First-principles data

Calculations on a (11-20)-oriented surface of GaVC₂ in P6₃mc (4.9 Å thick) with WC yield a conduction band minimum below the vacuum level of 3.9 eV. Calculations on a sheet of Pb4S3O with HSEsol yield a conduction band minimum below the vacuum level of 2.9 eV. With PBE, we obtain for a sheet of Pb2SeS (remark: doubtful) a conduction band minimum below the vacuum level of 4.6 eV. With PW91, we obtain for a (100)-oriented surface of t-HfO₂ (5.4 Å thick) a conduction band minimum below the vacuum level of 2.0 eV. Measurements on HfO2 (phase not stated) find an electron affinity of 2.7 eV. Calculations on a (11-20)-oriented surface of wurtzite InP (8.3 Å thick) with HSE06@PBE yield a conduction band minimum below the vacuum level of 3.7 eV. When InP (cubic, F-43m) is measured, the electron affinity is 4.4 eV. Calculations on the (110) surface of ScInN2 in P4/mmm (11.4 Å film) with LAK yield a conduction band minimum below the vacuum level of 3.2 eV. With r2SCAN, we obtain for a (11-20)-oriented surface of ZrSiC₂ in R3m (8.2 Å thick) a conduction band minimum below the vacuum level of 2.8 eV. Calculations on a (010)-oriented surface of HfZrO₄ in Pc (15.0 Å thick) with HSE06@PBE yield a conduction band minimum below the vacuum level of 2.8 eV. Calculations on the (001) surface of SnGeO4 in P21/c (5.1 Å film) with PBEsol yield a conduction band minimum below the vacuum level of 6.3 eV. With LDA, we obtain for a (10-10)-oriented surface of LiCaP in P-62m (12.0 Å thick) a conduction band minimum below the vacuum level of 2.2 eV. With rSCAN, we obtain for the (010) surface of SnGe4Se2Te3 in Cm (4.1 Å film) a conduction band minimum below the vacuum level of 4.0 eV. With HSE06, we obtain for the (110) surface of AlSb in F-43m (8.8 Å film) a conduction band minimum below the vacuum level of 3.9 eV. Measurements on it find an electron affinity of 3.65 eV (single crystal, (110) face, photoelectric threshold minus gap). Calculations on the (100) surface of HfWO4 in Pmn21 (9.1 Å film) with r2SCAN yield a conduction band minimum below the vacuum level of 2.7 eV. Calculations on a (11-20)-oriented surface of MgHgSeTe in P3m1 (4.4 Å thick) with revTPSS yield a conduction band minimum below the vacuum level of 3.6 eV. Calculations on a (010)-oriented surface of NaCuO₂ in C2/m (8.3 Å thick) with HSEsol yield a conduction band minimum below the vacuum level of 3.4 eV. With LDA, we obtain for a two-dimensional (2D) nanosheet of GeBi₂Te₄ in R3m (1-layer) (remark: doubtful) a conduction band minimum below the vacuum level of 5.2 eV. With LAK, we obtain for a (11-20)-oriented surface of AlBAs₂ in R3m (16.4 Å thick) a conduction band minimum below the vacuum level of 4.3 eV. Calculations on a (11-20)-oriented surface of CdZn₄S₃Te₂ in R3m (8.3 Å thick) with LDA yield a conduction band minimum below the vacuum level of 4.2 eV. Calculations on the (100) surface of Li2GeO3 in Cmc21 (4.8 Å film) with HSE06@PBE yield a conduction band minimum below the vacuum level of 1.9 eV. Calculations on a (11-20)-oriented surface of Sn₂GeSTe₂ in P3m1 (4.2 Å thick) with PBE yield a conduction band minimum below the vacuum level of 3.7 eV. With r2SCAN, we obtain for a (11-20)-oriented surface of Pb₂SeTe in R-3m (8.9 Å thick) a conduction band minimum below the vacuum level of 3.7 eV. With PW91, we obtain for a sheet of Bi2OSe2 a conduction band minimum below the vacuum level of 4.4 eV. With PBEsol, we obtain for a (10-10)-oriented surface of α-quartz SiO₂ in P3₂21 (11.4 Å thick) (remark: doubtful: the cell's symmetry or starting geometry may have kept it from a lower structure) a conduction band minimum below the vacuum level of 4.8 eV. In experiments on SiO2 (amorphous), the electron affinity is 0.9 eV (300 K, approximate). With PBE+D3(BJ), we obtain for a sheet of In2AlGaSe4 (remark: doubtful) a conduction band minimum below the vacuum level of 4.1 eV. Calculations on the (110) surface of YScN2 in P4/mmm (14.2 Å film) with WC yield a conduction band minimum below the vacuum level of 3.0 eV. With PBE+D3(BJ), we obtain for a two-dimensional (2D) nanosheet of SbPO₄ in P2₁/m (2 ML) a conduction band minimum below the vacuum level of 2.4 eV. With r²SCAN+D3(BJ), we obtain for a two-dimensional (2D) nanosheet of InSbSeTe₂ in R3m (1-layer) (remark: doubtful) a conduction band minimum below the vacuum level of 5.2 eV. Calculations on a two-dimensional (2D) nanosheet of MoSeTe in Cm (2 ML) with HSE06@PBE (remark: doubtful) yield a conduction band minimum below the vacuum level of 3.5 eV. With PBE, we obtain for a (11-20)-oriented surface of SrMgSeTe in R3m (6.5 Å thick) a conduction band minimum below the vacuum level of 2.5 eV. Calculations on a (100)-oriented surface of MgCdZn₃Se₅ in Imm2 (6.1 Å thick) with r2SCAN yield a conduction band minimum below the vacuum level of 3.7 eV. With PBEsol, we obtain for a (110)-cut slab of BP (thickness ≈ 10 Å) a conduction band minimum below the vacuum level of 5.2 eV. Calculations on the (101) surface of Bi2O2Se in I4/mmm (3.7 Å film) with r2SCAN yield a conduction band minimum below the vacuum level of 3.4 eV.